DFT results

- NiCo<sub>2</sub>Ru (space group P4/mmm), neutral V<sub>Co</sub>, 32-atom supercell: r2SCAN+rVV10 density of states within about 0.4 eV of the Fermi level 0.883 states/eV per atom, spin polarisation near the Fermi level -33.95 %, net spin moment of the cell 46.65 μB, largest spin moment on one atom 2.096 μB
- BiBa<sub>3</sub>O (space group Pm-3m), Ge<sub>Bi</sub>, 1 of 8 replaced: r2SCAN (remark: doubtful) density of states within about 0.4 eV of the Fermi level 0.568 states/eV per atom
- NaCl-type neptunium nitride: HSE06 largest spin moment on one atom 2.858 μB; vs experimental value: ordered moment = 1.4 μB (for Np)
- In<sub>6</sub>Zr (space group Fm-3m), neutral He<sub>i</sub>, In-rich limit, 28-atom supercell: HSE06 (remark: doubtful: it includes the strain energy of another functional's geometry) formation energy 0.4 eV